Calculations on monoclinic ordered RbK0.5Na0.5CuSb in Pm, monoclinic (at the lattice parameters of Rb2KNaCu2As2) with TPSS yield a calculated bandgap energy of 1.1 eV.

With DFT-PBEsol, we obtain for tetragonal TaRuN in P4/nmm, tetragonal a density of states within about 0.2 eV of the Fermi energy of 0.701 states/eV per atom.